DFT results

We ran r²SCAN shifted to the HSE06 gap on tetragonal NpLaO<sub>2</sub>Cl<sub>2</sub> (#99) and found that its ordinary refractive index at 589 nm is 2.11 and its real part of the refractive index for E ∥ c at 589 nm is 2.03.
We ran r²SCAN+rVV10 shifted to the HSE06 gap on CsPCl4 (C2/m) and found that its principal refractive index at 589 nm (18° from a) is 1.73, its index of refraction for b-polarized light (589 nm) is 1.82 and its n(589 nm) at 38° from c is 1.82.
We ran r²SCAN+rVV10 shifted to the HSE06 gap on CsSbO3 (R-3) and found that its ordinary refractive index at 589 nm is 1.82 and its real part of the refractive index for E ∥ c at 589 nm is 1.80.
When orthorhombic UNa<sub>3</sub>S<sub>4</sub> (#65) is calculated with r²SCAN shifted to the HSE06 gap, the real part of the refractive index for E ∥ a at 589 nm is 2.14, the index of refraction for b-polarized light (589 nm) is 2.47 and the real part of the refractive index for E ∥ c at 589 nm is 2.36.
We ran r²SCAN+rVV10 shifted to the HSE06 gap on C14H8Cl2N2O2 (P21/c) and found that its index of refraction for b-polarized light (589 nm) is 1.69, its refractive index at 589 nm nearly normal to the ab plane is 1.95 and its principal refractive index at 589 nm (4° from a) is 2.28.
When monoclinic AmFr<sub>4</sub>O<sub>4</sub> (#12) is calculated with r²SCAN+rVV10 shifted to the HSE06 gap, the real part of the refractive index for E ∥ a at 589 nm is 2.02, the index of refraction for b-polarized light (589 nm) is 2.15 and the RI (λ = 589 nm, ⊥ ab plane) is 2.23.
We ran r²SCAN shifted to the HSE06 gap on triclinic Cu<sub>3</sub>Ag<sub>2</sub>Cl<sub>8</sub> (#2) and found that its n(589 nm) at 44° from c is 1.87, its principal refractive index at 589 nm (40° from a) is 2.18 and its principal refractive index at 589 nm (17° from b) is 2.74.
When Cs2CeSnS4 (P2/m) is calculated with r²SCAN+rVV10 shifted to the HSE06 gap, the real part of the refractive index for E ∥ a at 589 nm is 1.80, the index of refraction for b-polarized light (589 nm) is 2.46 and the RI (λ = 589 nm, ⊥ ab plane) is 2.46.
When monoclinic Ga<sub>2</sub>CaI<sub>8</sub> (#12) is calculated with r²SCAN shifted to the HSE06 gap+SOC, the index of refraction for b-polarized light (589 nm) is 2.05, the n(589 nm) at 6° from c is 2.10 and the principal refractive index at 589 nm (axis close to the bc-plane normal) is 2.12.
When KTl2VCl5 (Immm) is calculated with r²SCAN+U+rVV10 shifted to the HSE06 gap, the real part of the refractive index for E ∥ a at 589 nm is 1.92, the index of refraction for b-polarized light (589 nm) is 1.89 and the real part of the refractive index for E ∥ c at 589 nm is 1.98.
When monoclinic TaSrKS<sub>4</sub> (#11) is calculated with r²SCAN+rVV10 shifted to the HSE06 gap, the refractive index at 589 nm nearly normal to the ab plane is 2.22, the index of refraction for b-polarized light (589 nm) is 2.27 and the principal refractive index at 589 nm (5° from a) is 2.30.
When triclinic C<sub>15</sub>H<sub>19</sub>NO (#2) is calculated with r²SCAN+rVV10 shifted to the HSE06 gap, the principal refractive index at 589 nm (18° from a) is 1.61, the principal refractive index at 589 nm (16° from b) is 1.72 and the n(589 nm) at 17° from c is 2.14.
When orthorhombic InLi<sub>3</sub>As<sub>2</sub> (#72) is calculated with r²SCAN shifted to the HSE06 gap, the real part of the refractive index for E ∥ a at 589 nm is 3.86, the index of refraction for b-polarized light (589 nm) is 3.57 and the real part of the refractive index for E ∥ c at 589 nm is 4.35.
We ran r²SCAN+rVV10 shifted to the HSE06 gap on triclinic PaICl<sub>6</sub> (#2) and found that its n(589 nm) at 40° from c is 1.84, its principal refractive index at 589 nm (39° from b) is 1.90 and its principal refractive index at 589 nm (51° from a) is 2.29.
When monoclinic Ba<sub>2</sub>N<sub>2</sub>Te (#12) is calculated with r²SCAN+rVV10 shifted to the HSE06 gap, the index of refraction for b-polarized light (589 nm) is 2.69, the principal refractive index at 589 nm (axis close to the bc-plane normal) is 2.68 and the n(589 nm) at 4° from c is 2.61.
When monoclinic CoFr<sub>4</sub>O<sub>4</sub> (#12) is calculated with r²SCAN+U+rVV10 shifted to the HSE06 gap, the principal refractive index at 589 nm (30° from a) is 1.90, the index of refraction for b-polarized light (589 nm) is 2.29 and the n(589 nm) at 51° from c is 2.31.